Computed values

Tl$_2$CdGeTe$_4$ in I$\bar{4}$2m, tetragonal (uniaxial [001] strain of +2%) was studied in DFT-r2SCAN, where its energy relative to the unstrained cell equals 1.809 meV/atom and its uniaxial stress, positive in tension equals 0.949 GPa.
ScBi$_2$AlO$_6$ in R3, rhombohedral (in the ScBi$_2$FeO$_6$ lattice) was studied in DFT-PBE, where its hole mass (harmonic mean over directions) equals 2.529 m_e.
Within PBE+U, LiMgMnF$_6$ in C2/c, monoclinic is found to have a net magnetic moment of 0.44 μB/atom.
Within vdW-DF-C09, MgFe2O4 in Cmcm is found to have a net magnetic moment of 0.00 μB/atom. As measured, MgFe2O4 (spinel, Fd-3m) has a saturation moment per atom of 0.157 μB (0 K).
Within GFN1-xTB (tight binding), SnSi$_6$C$_3$ in Cm, monoclinic (pressure: 9 GPa) is found to have a volume of 13.5 Å³/atom.
Pb$_2$ZnH$_6$ in I4/mmm, tetragonal was studied in WC (remark: doubtful: it includes the strain energy of another functional's geometry), where its formation energy equals 0.35 eV/atom.
Within GLLB-SC, ordered In$_{0.5}$Ga$_{0.5}$AlSe$_3$ in Pm, monoclinic is found to have a calculated smallest direct gap of 1.971 eV.
RuNiAl$_2$ in P4/mmm, tetragonal (+3% [100]/[001] shear strain) was studied in DFT-PBEsol, where its density of states within about 0.2 eV of the Fermi level equals 0.345 states/eV per atom, its mean Fermi velocity equals 5.346 10⁵ m/s, its energy relative to the unstrained cell equals 4.050 meV/atom and its shear stress equals 3.448 GPa.